Computed values

DFT-PBEsol gives Y2O2Te (space group I4/mmm) ((001) biaxial strain, ε = +1%) a minimum optical phonon frequency ω_min at the Γ point (imaginary modes negative) of 66.90 1/cm, a direction-averaged optical dielectric constant of 7.379, a polarization-averaged long-wavelength refractive index of 2.716 and a Δn (ne − no) of -0.422.